Mg2SeS (space group P-4m2, #115), iron interstitial / the study of a defect (r2SCAN, against HSE06's band edges) / ΔHf of the defect at EF = E_VBM + Eg/2 in its most favorable growth limit 1.80 eV / ΔEf of the interstitial (EF at mid-gap, μ of the pure element) 1.80 eV
Ge2Sb2S5 (space group P-3m1, #164) / G0W0 from r2SCAN (with r2SCAN's spin-orbit coupling added) / calculated direct QP gap (G₀W₀+SOC) 0.76 eV / calculated Eg,dir − Eg (G0W0+SOC) 0.00 eV
AuZr15O32 (space group I-42m) / r2SCAN / E_f -3.42 eV per atom
Sc3MgRu2 (space group P4/mmm, #123) / PBEsol / magnetization M 0.00 μB/atom
Sn8Ge7VF48 (space group Fmmm, #69) / r2SCAN0 / E_f -2.64 eV per atom
Nd2O2Se (space group P-3m1, #164) / optB86b-vdW / E_f -3.14 eV per atom
Cu3TaTe4 (space group P-43m, #215) / r2SCAN / E_f -0.33 eV per atom
Y3PTe3 (space group P2_1/m, #11), (001) facet / RPBE / RPBE ΔE_ads(*H) 0.61 eV / ΔE_ads(OH) at the RPBE level 0.05 eV / H adsorption energy minus OH adsorption energy (RPBE) 0.56 eV
ScAl7Ta16O48 (space group Fmmm) / r2SCAN / atomic volume 10.8 A^3/atom
Ti2SnO6 (space group P-31m, #162) / HSE06 / magnetization M 0.00 μB/atom
Mo4FeB3 (space group I4/mcm, #140), (001) facet / r2SCAN / E_surf 3.20 J/m2
La8V7SbO32 (space group P1, #1), spin polarisation off / HSE06 / calculated Eg 5.24 eV
Bi2O2(SO4) (space group C2/c, #15) / a learned potential, on slabs that it relaxed and DFT didn't / average surface energy of the equilibrium crystal shape from slabs relaxed with a machine-learned potential rather than DFT 0.57 J/m2 / area fraction of the dominant facet family in the Wulff shape (MLIP-relaxed slabs, no DFT relaxation) 25 % / flatness of the Wulff construction from slabs optimized with a machine-learned interatomic potential and not with DFT 1.03 / elongation of the equilibrium crystal shape from slabs relaxed with a machine-learned potential rather than DFT 1.294 / sphericity Ψ of the Wulff construction from slabs optimized with a machine-learned interatomic potential and not with DFT 0.94
KAgSe (space group P4/nmm, #129) / r2SCAN+rVV10 / ρ 4.92 g/cm^3 / cohesion energy 3.06 eV per atom [experimental value: density 4.84 g/cm³ (PbFCl type, X-ray density, X-ray diffraction)]
Ba2AuBi (space group Fm-3m, #225) / r2SCAN / r2SCAN high-frequency relative permittivity 16.85
Ba3H2As4O14 (space group C2/c, #15) / r2SCAN / atomic volume 15.1 A^3/atom
CaGdO2 (space group R-3m), interstitial B / r2SCAN / ΔM_tot of the cell on adding one B atom 0.73 μ_B
Mn11Sb8 (space group Pmn2_1, #31), (010) facet / RPBE / RPBE ΔE_ads(*N) -1.20 eV
Sr4Cu2O7 (space group P2_1/c, #14) / HSE06 / calculated minimum direct band gap 2.31 eV
brookite TiO2 (space group Pbca, #61), substitutional chromium impurity at the titanium site / the study of a defect (r2SCAN, against HSE06's band edges) / ΔHf of the defect at EF = E_VBM + Eg/2 in its most favorable growth limit 0.47 eV / defect formation energy E_f (most stable site, EF at mid-gap, growth conditions favoring the defect) 0.47 eV
NaY4Cu3W8O32 (space group C2) / HSE06 / calculated electronic band gap Eg with SOC included 2.48 eV / ρ 7.06 g/cm^3 / signed distance to the hull of all other phases (positive above) 43 meV/atom
Eu2CuH6 (space group Fm-3m, #225) / r2SCAN / Wulff-averaged surface energy 0.621 J/m2 / surface area fraction of the dominant form on the equilibrium crystal shape 43 % / flatness of the equilibrium crystal shape 1 / elongation ratio of the Wulff shape 1 / ECS sphericity 0.96 / E_f of a 5 nm nanoparticle -0.375 eV per atom
Tb2Ni2Al (space group Immm, #71), (001) facet, spin polarisation off / r2SCAN / WF 2.37 eV
TaNi5 (space group C2/m, #12) / r2SCAN+rVV10 / E_f -0.20 eV per atom
KMgBi (space group P4/nmm, #129) / the study of doping limits (r2SCAN, against HSE06's band edges) / n-type doping limit below the conduction band minimum -0.67 eV / E_pin(p-type) − E_VBM -0.61 eV
YZr5N4 (space group C2/m, #12) / r2SCAN / atomic volume 15.1 A^3/atom
Hf5C4O (space group C2/m), (201) surface / r2SCAN / WF 3.13 eV
Sr2Bi2O2Te3 (space group C2/m, #12) / HSE06 / calculated Eg 1.32 eV
CuCd2GaSe4 (space group I-42m) / HSE06 / calculated minimum direct band gap 1.32 eV
Ag3BiTe4 (space group P-1) / r2SCAN+rVV10 / K0 47 GPa
RhSi15C16 (space group Cm, #8) / r2SCAN / E_f -0.15 eV per atom
La3Co4Si4 (space group Immm, #71), (100) facet / r2SCAN / WF 3.57 eV